First-principles data

Q: What does PBEsol against the same mixture give for K2TaSbO6 [Fm-3m] (compare: mixture)?
A: The E(compound) − E(competing-phase mixture) in PBEsol is 19 meV per atom.